Calculated properties

LiAu6Zn2 (P42/mnm) / DFT-r2SCAN / shear modulus 22 GPa / Young's modulus 64 GPa